Calculations on F on the O site (F(O)) in N-phase sodium niobate with the study of a defect (r²SCAN, against HSE06's band edges) yield a defect formation energy (DFE) with EF at the center of the band gap, under defect-favoring growth conditions of -1.18 eV.